ZrTiO4 [P2/c] | PBEsol | minimum interatomic distance 1.917 Å